DFT results

La3Zn2 (I4/mmm) | PBEsol | formation energy: -0.22 eV per atom
Mg2Ga (P63/mmc) | RPA@r2SCAN | formation energy: -0.04 eV per atom [observed: Mg2Ga (P-62c): formation enthalpy = -35.1 kJ/mol (referred to solid Mg and solid Ga)]
SrCa2As2 (P-3m1) | r2SCAN+D3(BJ)-ATM | formation energy: -1.42 eV per atom
PbSi3 (C2/m) | r2SCAN+SOC (remark: doubtful: it includes the strain energy of another functional's geometry) | formation energy: 0.28 eV per atom
orthorhombic InVO4 | optB88-vdW (remark: doubtful: it includes the strain energy of another functional's geometry) | formation energy: -2.27 eV per atom
RbTlS (R3m) | LDA (remark: doubtful: it includes the strain energy of another functional's geometry) | formation energy: -0.74 eV per atom
HgAt (F-43m) | PET-MAD-S 1.6 (machine-learned potential) | formation energy: -0.02 eV per atom
AgCuIn2 (Amm2) | rev-vdW-DF2 (remark: doubtful: it includes the strain energy of another functional's geometry) | formation energy: 0.05 eV per atom
Rb3TeO3F3 (R3) | MS0 | formation energy: -2.07 eV per atom
ZrTi2VGe2 (P4mm) | HSE06 (remark: doubtful: it includes the strain energy of another functional's geometry) | formation energy: -0.54 eV per atom
GaIn4As4N (Imm2) | HSE06 | formation energy: -0.15 eV per atom
ScNbFe4 (F-43m) | vdW-DF-cx | formation energy: -0.23 eV per atom